Simulation summary

## Cu6Ca6AsP3Sb2 [P-6]
r²SCAN results
E_f: -0.81 eV per atom